First-principles data

Calculations on a BaSrZnTeO6(1 1 1) slab [P42/nnm] with r²SCAN+rVV10 yield a semilocal electron affinity of 3.23 eV and a semilocal ionisation energy of 5.17 eV. Calculations on a Cs2PtTe2S(0 0 1) slab [P21/m] with r²SCAN+rVV10 yield a semilocal electron affinity of 2.23 eV and a semilocal ionisation energy of 2.93 eV.